rVV10 gives a sheet of InSbTe3 [Pnma] (4 layers) a cleavage energy of 0.32 J/m².
r²SCAN gives V_Au^{0} (next to 1 Au, 12 Ni and 3 Sc) in rhombohedral ScNi8Au3 [R3m, no. 160] (simulation box of 36 atoms) a density of states within about 0.4 eV of the Fermi level of 1.091 states/eV per atom.
PBEsol gives Cu_i^{0} in tetragonal TiV2MoO10 [P4, no. 75] (28-atom cell, μ_i = μ_i(pure element)) a defect formation energy of 0.44 eV.
HSE06+D3(BJ) predicts that V_S^{0} (next to 1 Sn and 2 Zr) in monoclinic Zr2Sn3S3Se7 [Cm, no. 8] (simulation box of 30 atoms) has a computed widest gap near the Fermi level of 0.282 eV and a computed gap between filled and empty levels of 0.000 eV.
HSE06 predicts that V_S^{0} (next to 1 Ta and 2 Zr) in orthorhombic ZrTa2MoS8 [Pmm2, no. 25] (simulation box of 24 atoms) has a net spin moment of the cell of 0.004 μB and a largest spin moment on one atom of 0.004 μB.
PBEsol predicts that Ba substituting for Sr in SrCuW2O8 [P-1] (1 in 4) has a net spin moment of the cell of 4 μB and a largest spin moment on one atom of 0.597 μB.
PET-OMAD-S+D3(BJ) (machine-learned potential) gives Cu4Mg2SiGeSe4S4 [Amm2] a bulk modulus of 77 GPa.
BEEF-vdW gives V_Ga^{0} in tetragonal HfGaS [P4/nmm, no. 129] (simulation box of 24 atoms) a density of states within about 0.4 eV of the Fermi level of 0.340 states/eV per atom.
HSE06 predicts that C_N in cubic Ta3Zn2N [P4132, no. 213] (1 out of 4) (remark: doubtful: it includes the strain energy of another functional's geometry) has a substitution energy of 1.27 eV.
GAM gives a two-dimensional (2D) nanosheet of ZrSnS4 an ionization potential of 6.70 eV.
In the lab, undoped Fe2TiO5 (Cmcm) shows a band gap of 2.2 eV. DD-r2SCANH predicts that Mn substituting for Fe in Fe2TiO5 [C2/c] (1 in 8) has a computed widest gap near the Fermi level of 1.443 eV, a computed gap between filled and empty levels of 1.443 eV, a net spin moment of the cell of 1 μB and a largest spin moment on one atom of 3.955 μB.
PET-OMAD-S (machine-learned potential) gives Pb_Al (site 6 of 6) in monoclinic Al6N2P3As [Cm, no. 8] (1 out of 18) a substitution energy of 3.00 eV.